Al-terminated θ-CuAl2(110) under a thin melt-quenched TaN layer, layer of 44 atoms per nm², mean of 2 samples, cut with its top layer 1.35 Å above the next (Al) layer, termination variant 1, 163 Å² surface cell / r2SCAN meta-GGA (remark: not checked against measurements; a learned potential made the layer) / k∥-conserving fraction of electron reflection: 0.31 / interband reflection probability of electrons: 0.46
SiCl2 adsorbed on bare Si(100), with buckled dimers (p(2×2)), coverage 0.85 per nm², intact / rev-vdW-DF2//r²SCAN+rVV10 (remark: the same calculation in r2SCAN+rVV10 missed its lab check; at best metastable, as a reacted form is lower in r2SCAN+rVV10) / ΔE$_{ads}$ (negative means binding): -2.23 eV